Computed values

We ran r2SCAN meta-GGA on Zr2Zn3Sn (Fmmm) and found that its wavelength (dip in reflectance) is 480 nm and its reflectance (dip in reflectance) is 42 %. We ran r2SCAN meta-GGA on FeCoAl2 (Pmma) (remark: metallic, and in good metals electrons carry most of the heat) and found that its bulk over shear modulus is 1.42, its longitudinal sound speed is 6.71 km/s, its transverse sound speed is 4.05 km/s, its mean sound speed is 4.48 km/s, its Debye temperature is 585 K and its minimum lattice thermal conductivity is 1.6 W/(m K). We ran r²SCAN+rVV10 on Cs2RaBr4 (I-42d) and found that its energy above hull is 16 meV/atom, its cohesive energy is 3.55 eV/atom, its density is 4.89 g/cm³ and its formation energy with spin-orbit coupling is -2.234 eV/atom. When Cd2TeO5 (C2/c) is calculated with r2SCAN meta-GGA, the mean Bader charge (Cd) is 1.38 e, the mean Bader charge (Te) is 3.43 e and the mean Bader charge (O) is -1.24 e.